First-principles data

PdGeSi (P4/nmm, No. 129) | MACE-MPA-0 (machine-learned potential) | bulk elastic modulus: 83 GPa
GaBAs<sub>2</sub> (R3m, No. 160) | DFT-r2SCAN | bulk elastic modulus: 94 GPa
Y<sub>2</sub>MnCu<sub>4</sub>As<sub>3</sub> (P-4m2, No. 115) | SevenNet-l3i5 (machine-learned potential) | bulk elastic modulus: 96 GPa
AlCu<sub>11</sub> (C2/m, No. 12) | PET-OMat-S (machine-learned potential) | bulk elastic modulus: 139 GPa
LiFe<sub>3</sub>C (Pm-3m, No. 221) | DFT-PBEsol | bulk elastic modulus: 195 GPa
La4Zn2Ga (R-3m) | DFT-PBEsol | bulk elastic modulus: 43 GPa
ordered PbS<sub>0.6</sub>Se<sub>0.4</sub> (Immm, No. 71) | DFT-PBEsol | bulk elastic modulus: 57 GPa
YUBi<sub>2</sub> (P4/mmm, No. 123) | PET-OMat-S (machine-learned potential) | bulk elastic modulus: 55 GPa
ordered In<sub>0.8</sub>Ga<sub>0.2</sub>As (I-4, No. 82) | PET-OMat-S (machine-learned potential) | bulk elastic modulus: 50 GPa
Al<sub>3</sub>MoRu<sub>2</sub> (P4/mmm, No. 123) | GAM | bulk elastic modulus: 191 GPa
Cu₃RuF₇ (copper ruthenium fluoride) (Cm) | DFT-PBEsol | bulk elastic modulus: 52 GPa
Ba<sub>2</sub>Sc<sub>2</sub>S<sub>5</sub> (Ima2, No. 46) | PET-OMAD-S (machine-learned potential) | bulk elastic modulus: 52 GPa
HgInGa<sub>4</sub>Se<sub>8</sub> (P-42m, No. 111) | DFT-PBEsol | bulk elastic modulus: 31 GPa
Zr<sub>4</sub>GaB (P4/mcc, No. 124) | PET-OMAD-S (machine-learned potential) | bulk elastic modulus: 104 GPa
Nb<sub>4</sub>Si<sub>3</sub> (I4/mmm, No. 139) | PET-OMat-S (machine-learned potential) | bulk elastic modulus: 170 GPa
YCuSe2 (C2/m) | DFT-r2SCAN | bulk elastic modulus: 56 GPa